Calculated properties

We ran HSE06 on an O vacancy with added 2 H near the interface of amorphous SiO2 on amorphous InGaZnO4 (model 2) (1.8 Å into the amorphous SiO2 from interface 2) (remark: one site in one model; the passivant doesn't stay bonded at the defect; binding against interstitial H probably comes from the glass's unlike sites, not an attraction; its depth differs with its charge; not checked against measurements) and found that its BE (positive if bound) vs. 2 separate interstitial H 5.0 Å into a-SiO2, E_F at the a-InGaZnO4 gap centre is 0.59 eV.